{"compound": "(0001) face of beta-Si₃N₄ carrying 6.0 NH₂ sites and 6.0 NH sites per nm²", "system": "band of the wag of NH2 bonded to Hf and Si (one mode per cell) at the reacting site before the step N-Hf(NH2)(NEtMe)2* + NH3 → N-Hf(NH2)2(NEtMe)* + HNEtMe (earlier: Hf(NEtMe)4 binds at N-H and loses NEtMe as HNEtMe, then NH3 replaces the grafted group's NEtMe with NH2, releasing HNEtMe), slab model with a cell area of 1.5 nm²", "method": "r2SCAN+rVV10", "remark": "not checked against measurements", "IIR per cell (E ⊥ surface) [km/mol]": 39}
{"compound": "a-SiO₂ terminated by OH at an areal density of 4.1 nm⁻²", "system": "band of the rock of CH3 bonded to N (mixed with the rock of CH3 bonded to C; the higher in wavenumber of 2 such; 2 modes per cell) at the reacting site before the step O-H* + (O)2Hf(NEtMe)2* → (O)3Hf(NEtMe)* + HNEtMe (earlier: Hf(NEtMe)4 binds at O-H and loses NEtMe as HNEtMe, then the grafted group loses NEtMe as HNEtMe to another O-H), slab model with a cell area of 1.5 nm²", "method": "PBEsol", "remark": "not checked against measurements; one small patch, and a learned potential made the glass", "IIR per cell (E ⊥ surface) [km/mol]": 41}
{"compound": "bare Ru(0001)", "system": "band of the rock of CH2 bonded to C and three Ru (2 modes per cell) at the reacting site after the step ZnEt* → Zn* + Et* (earlier: ZnEt2 dissociates at its bond to Et), 1.0 nm² cell", "method": "r2SCAN+rVV10", "remark": "not checked against measurements; the product may have lower forms", "IIR per cell (E ⊥ surface) [km/mol]": 0.0}
{"compound": "pristine Ir(111)", "system": "band of the twist of NH2 bonded to two Ir (the higher in wavenumber of 2 such; one mode per cell) at the reacting site after the step N2H4 → NH2* + NH2* (N2H4 dissociates at its N-N bond), slab model with a cell area of 1.0 nm²", "method": "rev-vdW-DF2", "remark": "not checked against measurements; the product may have lower forms", "IIR per cell (E ⊥ surface) [km/mol]": 0.0}
{"compound": "Si(110) covered with hydrogen except at the reacting site", "system": "band of the bend of SiH bonded to three Si (4 modes per cell) at the reacting site after the step SiH3CH3(g) → SiH3* + CH3* (at two bonded surface atoms (bare Si and bare Si)), slab model with a cell area of 1.3 nm²", "method": "PBEsol", "remark": "not checked against measurements; the product may have lower forms; rough, from few k-points", "IR intensity per cell summed over both in-plane directions [km/mol]": 990}
{"compound": "amorphous InGaZnO4 with 6.9 OH per nm²", "system": "band of the bend of OH bonded to Ga and In (mixed with the bend of OH bonded to two Zn; the lower in wavenumber of 2 such; one mode per cell) at the reacting site before the step O-SiH3* + H2O → O-SiH2(OH)* + H2 (earlier: SiH3(NiPr2) binds at O-H and loses NiPr2 as HNiPr2), 1.2 nm² cell", "method": "PBEsol", "remark": "not checked against measurements; one small patch, and a learned potential made the glass; rough, from few k-points", "IR intensity per cell summed over both in-plane directions [km/mol]": 6.3}
{"compound": "Mo(110), with half a layer of O in threefold hollows (2×1)", "system": "band of the rock of NH2 bonded to two Mo (mixed with the twist of NH2 bonded to two Mo; the lower in wavenumber of 2 such; one mode per cell) at the reacting site after the step NH3 → NH2* + H* (NH3 dissociates at a bond to H), 1.1 nm² cell", "method": "r2SCAN+rVV10", "remark": "not checked against measurements; the product may have lower forms", "IIR per cell (E ⊥ surface) [km/mol]": 0.1}